lithium orthothiostannate (Li4SnS4) [No. 23]
functional: HSE06
calculated least direct gap: 2.69 eV
experimental value: Li4SnS4 (orthorhombic, Pnma): band gap = 3.54 eV

scheelite-type PbWO4 [I41/a]
functional: r2SCAN
density: 8.35 g/cm³
energy above competing phases: -66 meV/atom
cohesive energy: 5.75 eV/atom
experimental value: density = 8.28 g/cm³ (tetragonal)

ThTl3 [No. 221]
functional: r2SCAN
net magnetic moment: 0.00 μB per atom

BaLaCuO4 [P4/nmm]
functional: r2SCAN
volume: 14.8 Å³ per atom

Na2Tl2OBr2 [I4/mmm], (001) surface
functional: rev-vdW-DF2
surface energy: 0.09 J/m²

La3PtTeI2 [R3m]
functional: optB86b-vdW
net magnetic moment: 0.00 μB per atom

(0 0 1) RhPt2Zn surface [No. 10]
functional: r2SCAN
work function: 4.93 eV

H/Si3/Br stack compressed by 1.5% at a 2D hole density ps = 2×10¹³ cm⁻²
functional: VASP (PBE, rigid bands)
Stark shift of the gap: -59 meV

NaPd3H2 [No. 164]
functional: r2SCAN+rVV10
formation energy: -0.10 eV per atom

diplatinum silicide (Pt2Si) [No. 225], (1 1 0) surface
functional: PBE
surface energy: 1.25 J/m²

dihydroxyaluminum sodium carbonate (NaAl(CO3)(OH)2) [No. 74]
functional: r2SCAN
net magnetic moment: 0.00 μB per atom

SnS (dopant: Na, doping density: 10^18.6/cm³, growth: 400 °C at anion share 1)
functional: VASP (PBEsol with hybrid band edges)
remark: an upper limit
log10 of the compensating charge per cm³: 12